Calculated properties

| Formula | Symmetry | System | Method | Remark | Result |
|---|---|---|---|---|---|
| Ru3Ir | P63/mmc | - | DFT (PBEsol) | - | formation energy -0.05 eV per atom |
| LaAuSi | P63mc, hexagonal | - | rSCAN | doubtful | formation energy -0.93 eV per atom |
| Ru2PtPd | P4/mmm, tetragonal | - | hybrid DFT (HSE06) | - | elastic constant C13 229.6 GPa; elastic constant C33 408.2 GPa; elastic constant C44 187.2 GPa; ν_VRH 0.300; longitudinal sound velocity vl (polycrystalline) 5.626 km/s; transverse acoustic velocity vT in polycrystalline form 3.009 km/s |
| MgZnHgO3 | P2/m, monoclinic | - | GAM | - | volume 12.9 Å³/atom |
| Be4SO3 | Amm2, orthorhombic | -2% (001) biaxial strain | DFT (r2SCAN) | without LO-TO splitting | highest optical phonon frequency at Γ 932 cm⁻¹ |
| BaRh2GeP | I4mm, tetragonal | - | PBEsol+DMFT | - | largest long-lived d-shell local moment in the paramagnetic state 0.000 Bohr magnetons; largest equal-time local magnetic moment of any d shell 1.186 Bohr magnetons; mass enhancement m*/m 1.043 |
| Ti4NiAl | I422 | - | hybrid DFT (HSE06) | - | calculated bandgap energy 0.00 eV |
| TiWCAs | P-6m2, hexagonal | - | r2SCAN-L | - | N(E) within ~0.2 eV of EF 0.421 states/eV per atom |